DFT results

orthorhombic CsS(011) on top of cubic ZnS(110); r2SCAN+rVV10 with HSE06 band edges; valence offset (film less substrate): 2.58 eV; conduction offset (film less substrate): 1.88 eV
cubic KMnF3(111) on top of hexagonal ZnO(11-20); r2SCAN+rVV10 with HSE06 band edges; valence offset (film less substrate): 0.166 eV; conduction offset (film less substrate): 2.72 eV